Computed values

Compound; Space group; Case; Theory; Remark; Result
PtGe; P4/nmm; -; TM; doubtful; mean Fermi velocity 8.299 10⁵ m/s
cubic MgTe (magnesium telluride); #216; +2.4% strain along [110], no Poisson relaxation; DFT-r2SCAN; -; "energy relative to the unstrained cell 3.532 meV/atom; uniaxial stress, positive in tension 1.384 GPa"
tetragonal SrZnCl4 (strontium zinc chloride); #88; -; DFT-HSE06; -; calculated band gap 5.89 eV
Ga3AlN2As2; R3m; -; DFT-HSE06; -; volume 16.6 Å³/atom
monoclinic Cs3Fr3H2F4; #12; -; r2SCAN+D3(BJ)-ATM; -; hole mass (harmonic mean over directions) 8.170 m_e
SnSi5C6; P-4m2; -; PET-OMat-S (machine-learned potential); -; volume 11.3 Å³/atom
Ti5Ni3; P4/mmm; -; HSEsol+SOC; -; density of states within about 0.2 eV of the Fermi level 0.563 states/eV per atom
BaCu2GeSe4; I222; -; DFT-r2SCAN; without LO-TO splitting; top optical phonon 277 cm-1
orthorhombic Al3P2As; #44; -; PET-OMAD-S (machine-learned potential); -; elastic Debye temperature 449.6 K
PbMgBiH; P4/nmm; -; DFT-r2SCAN; -; energy of formation 0.06 eV/atom
orthorhombic CuSi2P3; #44; -; DFT-HSE06; -; calculated smallest direct gap 0.303 eV
tetragonal ZnPbP2 (zinc lead phosphide); #122; -; rMS-RPBEl; -; volume 24.4 Å³/atom